* trigonal Co₃Cu₅Ru₄ [No. 156]: r2SCAN+rVV10 (remark: doubtful: it includes the strain energy of another functional's geometry) heat of formation 0.2 eV per atom
* tetragonal ordered Au₃In₀.₅Al₀.₅ [No. 123], in the unit cell of Pt₆InAl: r²SCAN ⟨d_NN⟩ 2.755 Å, Au-site bond length averaged over the 12 nearest neighbours 2.796 Å
* monoclinic gold trichloride [No. 14]: HSE06+D3(BJ) computed band gap E_g 2.4 eV
* L12 Co₃Ti [No. 221], under biaxial strain of -1.5% in the (110) plane: MEAM (force field) strain energy per atom 5.911 meV/atom, average in-plane normal stress (+ tensile, − compressive) -5.467 GPa